When an unsupported 6-cation-layer (010) slab cleaved from ferroelectric o-ZrO₂ (Pca21) (polar axis c, 2×1 cell, bare, doped with 2 N for O and 1 O vacancy per 54 Å² cell, dopants in the middle layers) is calculated with PBEsol on r²SCAN+rVV10 geometries (remark: not checked against measurements; includes a rearrangement of a face), the energy to dissolve nitrogen, consuming NH₃ and producing H₂O is 2.371 eV per N and the absolute change on doping in the vacuum-level difference between the two faces is 0.00 eV.

When an unsupported 6-cation-layer (100) slab cleaved from ferroelectric o-Hf₀.₅Zr₀.₅O₂ (Pca21) (polar axis c, Hf and Zr in alternate planes, 1×2 cell, bare, doped with 1 N for O and 1 F for O per 51 Å² cell, dopants in the second cation layer at the face with the lower vacuum level before doping) is calculated with r²SCAN+rVV10 (remark: not checked against measurements; the doped film is only metastable), the ΔE_sol for host + HF + NH₃ → N-doped host + H₂O is 1.884 eV per N and the doping-induced shift in the vacuum-level offset (high-E_vac side minus low-E_vac side, as assigned before doping) is 0.37 eV.

We ran PBEsol on r²SCAN+rVV10 geometries on a free-standing (110)-cut membrane of rutile-structured TiO₂ (P42/mnm) comprising 6 cationic layers (2×1 cell, bare, doped with 1 N for O and 1 F for O per 38 Å² cell, dopants in the middle layers) (remark: not checked against measurements) and found that its ΔE_sol for host + HF + NH₃ → N-doped host + H₂O is 1.458 eV per N and its absolute change on doping in the vacuum-level difference between the two faces is 0.12 eV.

When a free-standing HfO₂ slab (parent phase: antipolar orthorhombic Pbca, orientation: (001), cation layers: 6) (indexed on a 10.0 × 5.2 × 5.0 Å cell, bare, doped with 2 N for O and 1 O vacancy per 52 Å² cell, dopants in the outermost cation layer) is calculated with r²SCAN on r²SCAN+rVV10 geometries (remark: not checked against measurements), the energy to dissolve nitrogen, consuming NH₃ and producing H₂O is 2.122 eV per N and the change in vacuum-level discontinuity on dopant incorporation (surface near the dopants minus remote surface) is -1.06 eV.